| Compound | Theory | Nb–F interatomic distance for the bond that reacts in the first reactant [Å] | Mayer bond order of the first reactant's reacting niobium–fluorine bond | Hirshfeld stockholder charge of the first reactant's niobium atom [e] |
|---|---|---|---|---|
| the gas-phase insertion NbF5 + SiCl2 → Nb(SiCl2F)F4 | ωB97X-D3(BJ) | 1.87 | 0.93 | 1.16 |